LaPdRuSn2 [I-4m2], (100) surface, 8.9 Å film by PBE -> surface energy γ 0.90 J/m^2
double perovskite TiLa2MgO6, (010) slab, d_slab = 11.1 Å by PET-OMAD-S+D3(BJ) (machine-learned potential) -> surface energy γ 1.36 J/m^2
CrCS [Pmn21, #31], (100) slab, d_slab = 7.2 Å by LDA (remark: doubtful: the cell's symmetry or starting geometry may have kept it from a lower structure) -> surface energy γ 1.31 J/m^2
NiCoFe2 [P4/mmm, #123], (110) slab, d_slab = 3.6 Å by EAM (force field) -> surface energy γ 1.79 J/m^2
wurtzite CdO, (11-20) slab, d_slab = 5.5 Å by r²SCAN -> surface energy γ 0.97 J/m^2; vs experiment: CdO (Fm-3m): mean surface energy = 0.5 J/m² (rough surface enthalpy from heat of dissolution of powder, heat of solution calorimetry)
GaInAs2 [P3m1, #156], (11-20) slab, d_slab = 4.2 Å by SevenNet-l3i5 (machine-learned potential) -> surface energy γ 0.37 J/m^2
PdSb2 [Pa-3], (111) surface, 3.7 Å film by PET-OMat-S (machine-learned potential) -> surface energy γ 0.35 J/m^2
GaSc2N3 [Cmc21, #36], (100) slab, d_slab = 5.4 Å by PET-OMat-S (machine-learned potential) -> surface energy γ 1.45 J/m^2